Simulation summary

PBEsol run on orthorhombic Al5Cu3Pt4Ta2Ti2 (Fmm2, no. 42) finished: formation energy = -0.5 eV per atom
SevenNet-l3i5 (machine-learned potential) run on V6NiP (P3) (remark: doubtful: it includes the strain energy of another functional's geometry) finished: formation energy = -0.4 eV per atom
PBEsol run on trigonal CsF6KRh (P3m1, no. 156) finished: formation energy = -2.2 eV per atom
TPSS run on Cs2Rb3CuSb2 (R3m) (remark: doubtful: it includes the strain energy of another functional's geometry) finished: formation energy = -0.3 eV per atom